Compound	Space group	System	Theory	Remark	ΔE_sub [eV]
PtSi₃As₂	P1, No. 1	palladium-for-platinum substitution (site 2 of 2), 1 in 6	r2SCAN+SOC	doubtful: it includes the strain energy of another functional's geometry	0.94
delafossite YCuO₂	R3̄m, No. 166	cobalt-for-copper substitution, 1 in 7	PBEsol	-	0.93
Co5B2P	Fmmm	Fe substituting for Co (4-fold site), 1 in 20	PBEsol	doubtful: it relaxed to a cell whose proportions differ from the given one's by over 8%	0.15
CaNiAsN	P4/nmm	Ba substituting for Ca, 1 in 8	PBEsol	-	0.83